Calculated properties

When ZrTiSnS6 (space group P3m1) (-2% strain applied along the [11-20] axis) is calculated with HSE06+D3(BJ), the calculated bandgap is 1.00 eV.